{"formula": "one Rh atom on free-standing pristine monolayer 1H-MoS2, at 6% biaxial tension", "xc": "r2SCAN+rVV10", "remark": "this method missed its lab check", "binding strength at the deepest site, measured from the isolated atom (positive if bound) [eV]": 3.70, "energy at the penetration transition state, referenced to the free atom [eV]": -2.35, "relative energy of the deepest site (zero: Rh atom in its bulk) [eV]": 2.08, "ΔE_TS for passing through the sheet (ref. bulk Rh) [eV]": 3.44}
{"formula": "hydrogenated a-SiCN containing 21 atom % H (Si46N32C26H28 supercell)", "case": "one HCl molecule, static, min.-energy site, 1 cell, d(center–nearest atom) = 1.6 Å in pristine glass, min. contact d(H···N) = 1.92 Å", "xc": "r2SCAN+rVV10", "remark": "the glass is a bond-switching model; bonds of the glass change; for the intact gas, which may also react with the glass; counted from a lower form of the glass", "Bader charge q_mol of the molecule [e]": -0.05, "length of the intramolecular bond (r_intra) [angstrom]": 1.333, "maximum displacement magnitude among the glass matrix atoms [angstrom]": 3.19, "glass-network distortion energy ΔE_dist [eV]": 0.06}
{"formula": "In-Ga-Zn oxide (amorphous, 4:1:1 metal atomic ratio)", "case": "O atom (bonded to 3 In and 1 Zn; 3.35 Å from the defect) at an O vacancy holding one H (charge +1; as H on metal; the missing O was bonded to 1 In and 2 Ga; nearest metals Ga at 1.8 Å, In at 2.3 Å, Ga at 2.7 Å, In at 3.6 Å and In at 3.6 Å)", "xc": "HSE06 on r2SCAN geometries", "remark": "such values missed their lab check; a learned potential made the glass; the sign means little, as η is near 1", "¹⁷O NMR quadrupolar coupling parameter C_Q [MHz]": 3.17}
{"formula": "the gas-phase protolysis NbF5 + (CH3)3CNH2 → Nb((CH3)3CNH)F4 + HF", "xc": "transition-state theory with Eckart tunneling on ωB97M-V//ωB97X-D3(BJ)", "remark": "this method missed its lab check on rates; the pair may be trapped as a complex", "log₁₀ of the second-order rate constant (cm³ molecule⁻¹ s⁻¹) in the infinite-pressure limit at 100 °C": -19.7, "log₁₀ of the second-order rate constant (cm³ molecule⁻¹ s⁻¹) in the infinite-pressure limit at 200 °C": -18.5, "log₁₀ of the second-order rate constant (cm³ molecule⁻¹ s⁻¹) in the infinite-pressure limit at 300 °C": -17.7, "log₁₀ of the second-order rate constant (cm³ molecule⁻¹ s⁻¹) in the infinite-pressure limit at 400 °C": -17.1}
{"formula": "cubic rocksalt (B1) AlN with 25% chromium substitution on the cation sublattice", "case": "σ = 0, single SQS configuration, Al36Cr12N48", "xc": "DFT (LDA)", "remark": "the same calculation in r2SCAN+rVV10 missed its lab check; a structure has almost no gap, so the k-mesh may be too coarse; a structure wasn't relaxed in its final electronic state; an electronic state is unsure", "ΔE relative to wurtzite [meV per formula unit]": -138.0}
{"formula": "the Σ5 (430)/(100)[001] asymmetric tilt grain boundary in rock-salt TiN", "xc": "DFT-PBEsol", "remark": "not checked against measurements", "work of separation of the interface [J/m²]": 2.06}
{"formula": "Pt(111) with 3.7 O per nm² on its terrace", "case": "etch step *PtO + *O → PtO2(g) (the Pt is an adatom, and takes O from the terrace), 1.07 nm² cell", "xc": "r2SCAN+rVV10", "remark": "its electronic state is in doubt", "change in zero-point energy from initial state to transition state [eV]": -0.03, "zero-point correction to the reaction energy to the separated products [eV]": -0.04}
{"formula": "bare C54-phase TiSi2(001)", "case": "reaction aniline → NHPh* + H* (by N-H scission, with further changes of bonds), 1.57 nm² periodic slab, gas held at 10 Pa", "xc": "transition-state theory on r2SCAN+rVV10", "remark": "this method missed its lab check on sticking probabilities; other bonds change too; the slab has a lower form", "log10(k_rev/s⁻¹) at 250 °C": 3.6, "log10 of the reaction probability at 250 °C": 0.0}
{"formula": "first transition state in the aqueous cleavage of the Si-Si bond of SiH-Si across the dimer of a nine-atom cage cut from Si(100) and capped with H (a cluster model of silicon) by OH⁻", "case": "3 further explicit waters, etchant at 1 mol/L, associative path; at this point: Si-O forms", "xc": "ωB97M-V/SMD//B3LYP-D4", "WBI of the Si–Si bond to the leaving group": 0.96, "IAO partial charge of the central Si [e]": 0.21, "net atomic charge of the leaving Si from IAO population analysis [e]": 0.05, "Wiberg index for the partially formed Si-O bond": 0.15}
{"formula": "gaseous H2CN", "case": "name: methaniminyl radical", "xc": "binary-encounter-Bethe (BEB) theory on Hartree-Fock orbitals with an ωB97M-V threshold", "maximum of the total ionization cross section σ_ion(E) for electron collisions [Å²]": 3.99}
{"formula": "atomic H adsorbed on α-cristobalite SiO2(101) with 4.9 Cl per nm²", "case": "0.61/nm² coverage", "xc": "HSE06-D3//r2SCAN+rVV10", "remark": "not checked against measurements", "adsorption energy E_ads (negative = exothermic) [eV]": -0.03, "E_ads (vs. ½ H2) [eV]": 2.23}
{"formula": "gaseous ZnEt(OtBu)⁻", "case": "doublet, anion of: (tert-butoxo)(ethyl)zinc", "xc": "ωB97X-D3(BJ)", "remark": "the ion is at best metastable", "vibrational zero-point energy [eV]": 5.116}
{"formula": "Ta3N5", "sg": "Cmcm", "case": "P on N's site, on the 8f site with 4 Ta neighbours at a mean 2.12 Å", "xc": "r2SCAN with HSE06 band edges", "zero-phonon line energy E_ZPL for capture of an electron by the defect with charge +5 [eV]": 1.23, "relaxation energy for electron capture in charge state +5 [eV]": 0.40, "mean phonon energy ħω for electron capture at q = +5 [meV]": 65, "S (Huang–Rhys, lower bound) for e⁻ capture at q = +5": 6.2, "classical barrier for nonradiative electron capture in the +5 charge state [eV]": 0.42, "full width at half maximum of the emission band at 300 K for electron capture at charge +5 [eV]": 0.41}
{"formula": "a-InGaZnO4 (cooling rate 270 K/ps)", "case": "O atom (bonded to 3 In and 1 Ga; 2.97 Å from the defect) at an O vacancy (charge 0; the missing O was bonded to 2 In, 1 Ga and 1 Zn; nearest metals Ga at 1.6 Å, In at 1.9 Å, Zn at 2.0 Å, In at 2.3 Å and In at 3.6 Å)", "xc": "LAK on r2SCAN geometries", "remark": "such values missed their lab check; a learned potential made the glass", "¹⁷O NMR quadrupolar coupling parameter C_Q [MHz]": 1.98}
{"formula": "bare Co(0001) surface versus a methylated amorphous SiO2 surface used to model SiOCH, with 2.8 Si-CH3 and 1.4 OH per nm²", "case": "initial uptake of tricarbonyl(2,3-dimethylbutadiene)ruthenium with no inhibitor, precursor partial pressure 10 Pa", "xc": "transition-state theory on r2SCAN+rVV10 (no better than guessing on published processes)", "remark": "this method missed its lab check on sticking probabilities; first steps on ideal surfaces, not a film's selectivity; one patch of a glass that a learned potential made; the slab may have a lower form; this approach missed its lab check on selectivity; uptake on Co(0001) may be too high; uptake on SiOCH may be too low", "orders of magnitude by which uptake on Co(0001) is faster than on SiOCH at 150 °C": 13.3}
{"formula": "reaction Al(CH3)2* + RhF6* → Al(CH3)2F* + RhF5* on the Al/Rh-terminated RhAl(110) surface", "xc": "rev-vdW-DF2", "remark": "this method missed its lab check; only an estimate, as no saddle converged; the top lies below the separated reactants or products", "activation energy E_a (reference: reactants adsorbed separately) [eV]": -1.52}
{"formula": "free pair of neutral zinc and hafnium atoms", "case": "lowest electronic state identified", "xc": "scalar-relativistic r2SCAN", "ΔE from the lowest to the next-lowest electronic configuration found at R = 1.3 Å [eV]": 0.33, "ΔE from the lowest to the next-lowest electronic configuration found at R = 1.4 Å [eV]": 0.32, "ΔE from the lowest to the next-lowest electronic configuration found at R = 1.5 Å [eV]": 0.30, "ΔE from the lowest to the next-lowest electronic configuration found at R = 1.6 Å [eV]": 0.31, "ΔE from the lowest to the next-lowest electronic configuration found at R = 1.8 Å [eV]": 0.22, "ΔE from the lowest to the next-lowest electronic configuration found at R = 2.2 Å [eV]": 0.14}
{"formula": "180° domain wall on (010) in polar orthorhombic (Pca21) Hf0.5Zr0.5O2", "case": "with the tetragonal pattern reversed and the polar layers in register, which is locally Pbca, cations ordered in planes that alternate along c, at +1% biaxial strain across the polar axis", "xc": "HSE06 on r2SCAN+rVV10 geometries", "remark": "not checked against measurements", "calculated band gap E_g (of a single domain, on the supercell's k-mesh) [eV]": 5.61, "calculated band gap E_g (with the walls, on the supercell's k-mesh) [eV]": 5.54, "VBM shift relative to a single domain [eV]": -0.01, "conduction band edge energy referenced to the single-domain conduction band edge [eV]": -0.07}
{"formula": "2H-WSe2", "sg": "P63/mmc, hexagonal", "case": "N atom occupying a Se lattice site next to a N atom occupying a Se lattice site, 2H polytype, at the measured lattice, charge 0, atom: W with 2 N at 2.00 Å and 4 Se at 2.56 to 2.59 Å, 2.0 Å from the defect", "xc": "HSE06 ΔSCF on r2SCAN geometries", "remark": "such values missed their lab check, which had only other elements", "W 4f core-electron binding energy shift (ΔCEBE) relative to the pristine lattice [eV]": 0.44}
{"formula": "gaseous GeCl2(OH)", "case": "name: dichloro(hydroxo)germanium", "xc": "B2GP-PLYP-D3(BJ)//ωB97X-D3(BJ)", "remark": "not checked against measurements", "vertical IP [eV]": 9.39, "adiabatic ionisation energy [eV]": 8.21, "electron affinity at the fixed neutral geometry [eV]": 2.44, "EA_adiab [eV]": 3.49, "anion VDE [eV]": 4.35}
{"formula": "NiAl (CsCl prototype), Σ3 (111)[1-10] symmetric tilt grain boundary, Si on Ni site", "case": "A = 0.57 nm² per solute", "xc": "RPBE", "remark": "not checked against measurements", "E_seg,min (from a substitutional site in bulk NiAl, negative if bound) [eV]": -1.17}
{"formula": "4H-SiC", "case": "Mg atom occupying a Si lattice site next to a H interstitial, 4H polytype, charge +1, spin 1, on the quasi-cubic site of Si, about Cs symmetry, nucleus: Mg with 4 C at 2.10 to 2.16 Å, part of the defect, 2.13 Å from the atom with the most spin", "xc": "r2SCAN on HSE06 geometries", "C_Q(²⁵Mg) [MHz]": -2.33, "N↑ − N↓ in the atom's Voronoi cell [electrons]": 0.083}
{"formula": "aqueous equilibrium [Au(H2O)2]⁺ + SO4²⁻ ⇌ [Au(SO4)(H2O)]⁻ + H2O", "case": "ligand, in any protonation state: sulfate", "xc": "ωB97M-V/C-PCM//B3LYP-D4 with no outer waters", "remark": "the same calculation in ωB97M-V/SMD missed its lab check", "log stability constant (log₁₀ K) at 25 °C": 13.7}
{"formula": "CHNH_ad → CNH_ad + H_ad on PtSi (011) (Si-terminated, axes b < a < c)", "xc": "r2SCAN+rVV10//rev-vdW-DF2", "remark": "not checked against measurements", "energy change of the surface reaction, each species adsorbed on its own [eV]": 0.61}
{"formula": "gas-phase dissociation SnMe2Et⁺ → SnMeEt + CH3⁺", "xc": "ωB97M-V//ωB97X-D3(BJ)", "remark": "not checked against measurements", "fragmentation energy at 0 K [eV]": 5.18}
{"formula": "polar orthorhombic (Pca21) ZrO2 with Sm on 6.25% of the cation sites and compensating vacancies on 1.56% of the O sites", "case": "σ = 0, single SQS configuration, Zr30Sm2O63", "xc": "DFT-r2SCAN", "remark": "not checked against measurements", "Hill-averaged bulk modulus [GPa]": 195, "isotropic aggregate shear modulus, (G_V + G_R)/2 [GPa]": 96}
{"formula": "amorphous In-Ga-Zn oxide (In:Ga:Zn = 5:1:3)", "case": "O atom (neighbours In at 2.12 Å (which has 6 O), In at 2.14 Å (6 O), In at 2.20 Å (5 O), In at 2.25 Å (6 O); 2.53 Å from the defect) at interstitial H (charge -1; as H on metal; nearest metals In at 1.9 Å, In at 1.9 Å, In at 2.5 Å, In at 2.8 Å and Zn at 3.3 Å)", "xc": "HSE06 ΔSCF on r2SCAN geometries", "remark": "not checked against measurements; a learned potential made the glass; usually not the lowest form at this charge; without the cell's charged background, about 0.2 eV higher per unit of positive charge", "O 1s core-level binding energy shift relative to the O average in the defect-free film [eV]": -0.73}
{"formula": "gaseous Ni(OH)", "case": "name: hydroxonickel", "xc": "r2SCAN-D4//ωB97X-D3(BJ)", "remark": "not checked against measurements; a ground state's spin is unsure", "EA_adiab [eV]": 1.17, "anion VDE [eV]": 1.28}
{"formula": "H–Si(111) (one Si–H bond per surface Si)", "case": "band of the Mo-Cl stretch of Cl bonded to Mo (mixed with the skeletal bend at Mo bonded to Cl, two O and Si; one mode per cell) at the reacting site after the step Si-H* + MoO2Cl2 → Si-MoO2Cl* + HCl, in-plane cell area of 1.2 nm²", "xc": "DFT-PBEsol", "remark": "not checked against measurements; the product may have lower forms; rough, from few k-points", "per-cell infrared absorption intensity summed over x and y in the surface plane [km/mol]": 57}
{"formula": "free pair of neutral boron and silver atoms", "case": "unrestricted formalism, lowest electronic state obtained", "xc": "scalar-relativistic r2SCAN", "spin-squared expectation value ⟨S²⟩ at 0.9 Å": 0.00, "spin-squared expectation value ⟨S²⟩ at 1 Å": 0.00, "spin-squared expectation value ⟨S²⟩ at 1.1 Å": 0.00, "spin-squared expectation value ⟨S²⟩ at 1.2 Å": 0.00, "spin-squared expectation value ⟨S²⟩ at 1.3 Å": 0.00, "spin-squared expectation value ⟨S²⟩ at 1.4 Å": 0.00}
{"formula": "aqueous reaction H3PO4 + Zn(OH)(OIn(OH)2(H2O))(H2O)2 → Zn(OH)(OP(O)(OH)2)(H2O)2 + In(OH)3(H2O)", "case": "purely implicit solvation in pure water, undissociated molecules at 1 M", "xc": "r2SCAN-D4/SMD//B3LYP-D4", "remark": "checked against only a few measurements", "Gibbs free energy change for the reaction at 25 °C [kJ/mol]": -7.5}
{"formula": "bare (110) face of tungsten", "case": "reaction Si(nBu)(OH)3 → Si(nBu)(OH)2* + OH* (Si(nBu)(OH)3 = butyltrihydroxysilane), A = 1.13 nm² per cell", "xc": "rev-vdW-DF2//r2SCAN+rVV10", "remark": "r2SCAN+rVV10 missed its lab check on barriers; the adsorbed molecule has a nearly broken bond", "activation barrier relative to the adsorbed state [eV]": 0.18}